{"compound": "Cs2NaGdI6", "space_group": "Fm-3m, cubic", "method": "r²SCAN", "remark": "the magnetic order is undecided", "magnetic moment per atom [μB per atom]": 0.70}
{"compound": "Ba5Ge2N6", "space_group": "C2/c, monoclinic", "method": "HSE06", "magnetic moment per atom [μB per atom]": 0.00}
{"compound": "ZrCu2P2", "space_group": "P-3m1, trigonal", "method": "PBEsol", "magnetic moment per atom [μB per atom]": 0.00}
{"compound": "MoGe", "space_group": "P213, cubic", "method": "r2SCAN+rVV10", "magnetic moment per atom [μB per atom]": 0.00}
{"compound": "ordered BaHf0.125Zr0.875O3", "space_group": "Pm-3m, cubic", "method": "r2SCAN0", "magnetic moment per atom [μB per atom]": 0.00}
{"compound": "Hf2Ti3Ge4", "space_group": "Pnma, orthorhombic", "method": "r²SCAN", "magnetic moment per atom [μB per atom]": 0.00}
{"compound": "Mg15SnSe8S8", "space_group": "Fmm2, orthorhombic", "method": "r2SCANh", "magnetic moment per atom [μB per atom]": 0.00}
{"compound": "Li2Mn3I8", "space_group": "R-3m, rhombohedral", "method": "r2SCAN+rVV10", "magnetic moment per atom [μB per atom]": 0.00}
{"compound": "Sn3S", "space_group": "Pmm2, orthorhombic", "method": "r2SCAN+rVV10", "magnetic moment per atom [μB per atom]": 0.00}
{"compound": "Ba3AgCr4(PO4)8", "space_group": "P1, triclinic", "method": "HSE06", "remark": "the magnetic order is undecided", "magnetic moment per atom [μB per atom]": 0.15}
{"compound": "Sb2O2Se", "space_group": "I4/mmm, tetragonal", "method": "r2SCAN+rVV10", "magnetic moment per atom [μB per atom]": 0.00}
{"compound": "Ag8Cd4ZrSi3S16", "space_group": "I-4m2", "method": "r2SCANh", "magnetic moment per atom [μB per atom]": 0.00}
{"compound": "cubic cadmium peroxide", "space_group": "Pa-3, cubic", "method": "HSE06", "magnetic moment per atom [μB per atom]": 0.00}
{"compound": "Ni4GaGe", "space_group": "Pmc21, orthorhombic", "method": "r²SCAN", "magnetic moment per atom [μB per atom]": 0.00}
{"compound": "Ho4RhGa12", "space_group": "Im-3m, cubic", "method": "r²SCAN", "remark": "4f moments left out", "magnetic moment per atom [μB per atom]": 0.00}
{"compound": "NaIn2PSe2", "space_group": "I-4m2, tetragonal", "method": "r2SCAN+rVV10", "magnetic moment per atom [μB per atom]": 0.00}
{"compound": "BaIn2O4", "space_group": "P6322, hexagonal", "method": "r²SCAN", "magnetic moment per atom [μB per atom]": 0.00}
{"compound": "Ta3O6N", "space_group": "Cm, monoclinic", "method": "r2SCAN+rVV10", "magnetic moment per atom [μB per atom]": 0.00}
{"compound": "PtCd7Sb16", "space_group": "I222, orthorhombic", "method": "r2SCAN+rVV10", "magnetic moment per atom [μB per atom]": 0.00}
{"compound": "Sc5Ga3", "space_group": "P63/mcm, hexagonal", "method": "r²SCAN", "magnetic moment per atom [μB per atom]": 0.00}
{"compound": "KLi2AsSe4", "space_group": "I-42m", "method": "r2SCAN+rVV10", "magnetic moment per atom [μB per atom]": 0.00}
{"compound": "SrSCl", "space_group": "Cmce, orthorhombic", "method": "r²SCAN", "magnetic moment per atom [μB per atom]": 0.00}
{"compound": "Ta2MoTc", "space_group": "Fm-3m", "method": "r²SCAN", "magnetic moment per atom [μB per atom]": 0.00}
{"compound": "TiTaMo", "space_group": "C2/m, monoclinic", "method": "r2SCAN+rVV10", "magnetic moment per atom [μB per atom]": 0.00}